At the r²SCAN level, Ga_In in SnInAg (space group F-43m, #216) (1 in 8) (remark: doubtful) shows a N(E) within ~0.4 eV of EF of 0.322 states/eV per atom.
According to r²SCAN, InAg2AuSc4 (space group R-3m, #166) has a N(E) within ~0.4 eV of EF of 0.745 states/eV per atom.
According to AM05, Ni5Pt2Rh (space group I4/mmm, #139) has a N(E) within ~0.4 eV of EF of 1.613 states/eV per atom, a spin polarisation of the electronic states near the Fermi level of -36.78 % and a largest atomic spin magnetic moment of 0.804 Bohr magnetons.
According to GGA-PBEsol, neutral V_Cr in Cu7Cr (space group Fm-3m, #225) (32-atom cell) has a N(E) within ~0.4 eV of EF of 0.412 states/eV per atom, a spin polarisation of the electronic states near the Fermi level of 6.24 %, a total spin moment ms of the cell of 11.95 Bohr magnetons and a largest atomic spin magnetic moment of 3.244 Bohr magnetons.
According to LDA, neutral Sn_Ag (site 6 of 7) in Sn3Ag12Au (space group Amm2, #38) (32-atom cell) has a N(E) within ~0.4 eV of EF of 0.279 states/eV per atom.
According to GGA-PBEsol, Sn2Zr6O (space group P4/mnc, #128) has a N(E) within ~0.4 eV of EF of 0.701 states/eV per atom.
At the HSE06+D3(BJ) level, a neutral S-on-Hf antisite in Hf2Zr2NbS10 (space group P-3m1) (45-atom cell) shows a N(E) within ~0.4 eV of EF of 0.148 states/eV per atom.
At the HSE level, FeNb3Zr2 (space group R-3m, #166) shows a N(E) within ~0.4 eV of EF of 0.597 states/eV per atom.